Crystal	Symmetry	Case	Functional	Remark	Result	measured
tetragonal FeCoPt2 intermetallic	#139	(100) surface plane, d_slab = 7.5 Å	r²SCAN	-	work function 4.95 eV	-
monoclinic C2Hf4N3Zr	#12	-	optB88-vdW	-	density of states within about 0.2 eV of the Fermi level 0.235 states/eV per atom	-
InAl7PAs7	Cm	neutral As vacancy (site 4 of 5), 32-atom cell	r²SCAN	-	mean outward shift of the defect site's first shell of neighbours -0.132 Å; largest shift of a host atom 0.474 Å	-
tetragonal yttrium tantalum cobalt boride (YTaCo4B4)	#123	-	PBEsol	-	density of states within about 0.4 eV of the Fermi level 0.540 states/eV per atom	-
SrSi6	Cmcm	Ni substituting for Si (site 2 of 3), 1 in 36	LDA	doubtful: it includes the strain energy of another functional's geometry	substitution energy -1.22 eV	-
Al2MgO4 spinel	-	Ge incorporated on the Al sublattice, substitution level 1/16	HSE06	doubtful: it includes the strain energy of another functional's geometry	substitution energy 6.53 eV	-
AgCdGaTe3	Cm	(010) surface, 4.4 Å film	rMS-RPBEl	-	ionization potential 5.07 eV	-
monoclinic Br2I2OW	#12	-	rVV10	-	bulk modulus 31 GPa	-
tetragonal Mg4Pt5Al intermetallic	#123	Zn incorporated on the Al sublattice, substitution level 1/4	BEEF-vdW	-	density of states within about 0.4 eV of the Fermi level 0.249 states/eV per atom	-
orthorhombic potassium lithium copper chloride (KLiCu2Cl4)	#23	(010) surface plane, d_slab = 11.0 Å	r²SCAN	-	ionization potential 5.65 eV	-
tetragonal Hg3STe2	#119	N incorporated on the S sublattice, substitution level 1/5	BLYP	-	computed gap between filled and empty levels 0.000 eV	-
ZnGePAs	I212121	-	TM	-	computed widest gap near the Fermi level 1.037 eV; computed gap between filled and empty levels 1.037 eV	-
rutile O2Sn	-	-	PBEsol	-	computed widest gap near the Fermi level 0.919 eV; computed gap between filled and empty levels 0.919 eV	band gap 3.5 eV (approximate)
rhombohedral CaPd4Ga2Al intermetallic	#166	neutral Ga vacancy, cell size N_atoms = 32	PBEsol	doubtful	density of states within about 0.4 eV of the Fermi level 0.411 states/eV per atom	-
orthorhombic TiNi2Cu intermetallic	#59	-	PBEsol	-	volume 11.7 Å³/atom	-
(11-20) theta-NTa surface	#187	d_slab = 7.3 Å	r²SCAN	-	surface energy 3.43 J/m2	-